BaMn₂Sn₂ (I4/mmm) by PET-OMat-S (machine-learned potential) => formation energy -0.15 eV per atom
Ga₆AlP₃Sb₄ (R3m) by PBEsol => formation energy -0.17 eV per atom
Nb2MoZn (P4/mmm) by SCAN (remark: doubtful: it includes the strain energy of another functional's geometry) => formation energy -0.11 eV per atom
BaMgAg₂ (R3̄m) by LDA => formation energy -0.25 eV per atom